Simulation summary

W3Ta in P4/mmm, on the lattice of W3Mo
functional: HSE
density of states within about 0.2 eV of the Fermi level: 0.269 states/eV per atom
mean Fermi velocity: 9.430 10⁵ m/s

BaMg2In2 in I4/mmm, using the BaMg2Au2 cell parameters
functional: GGA-PBEsol
density of states within about 0.2 eV of the Fermi level: 0.612 states/eV per atom

Ba2LaZrO6 in C2/m, at a pressure of 8 GPa
functional: HSE
density of states within about 0.2 eV of the Fermi level: 0.709 states/eV per atom

TiNiSi4 in P4/mmm, (100) in-plane biaxial strain of -0.8%
functional: HSE
density of states within about 0.2 eV of the Fermi level: 0.281 states/eV per atom

GaInNAs in Pmn2_1, (001) in-plane biaxial strain of -1%
functional: r2SCAN+SOC
density of states within about 0.2 eV of the Fermi level: 0.016 states/eV per atom
energy relative to the unstrained cell: 1.572 meV/atom
mean in-plane stress, positive in tension: -1.355 GPa

CdV4GaC2 in P-6m2
functional: r²SCAN
density of states within about 0.2 eV of the Fermi level: 0.490 states/eV per atom

MnPt2Ga in Fm-3m
functional: OFR2
density of states within about 0.2 eV of the Fermi level: 0.479 states/eV per atom
mean Fermi velocity: 6.681 10⁵ m/s
spin polarisation near the Fermi level: -14.81 %
largest spin moment on one atom: 3.811 μB

AlSbAs2 in Cm
functional: GGA-PBEsol
density of states within about 0.2 eV of the Fermi level: 0.213 states/eV per atom
shear modulus (Hill average): 38.30 GPa
Young's modulus (Hill average): 96.90 GPa
Drude plasma energy (mean over directions): 5.247 eV
resistivity times mean free path, ρλ (mean over directions): 18.80 10⁻¹⁶ Ω m²
Poisson's ratio (Hill average): 0.265

Y3Ni2Ag in P4/mmm
functional: SCAN
density of states within about 0.2 eV of the Fermi level: 0.712 states/eV per atom

Ca4Ni in Pm-3m
functional: r2SCAN-L
density of states within about 0.2 eV of the Fermi level: 0.716 states/eV per atom

NiRhF6 in R-3, +2.4% biaxial strain in the (0001) plane
functional: LDA
density of states within about 0.2 eV of the Fermi level: 0.828 states/eV per atom
spin polarisation near the Fermi level: -52.86 %
largest spin moment on one atom: 1.675 μB

C15 ZrNi2
functional: HSE
density of states within about 0.2 eV of the Fermi level: 0.566 states/eV per atom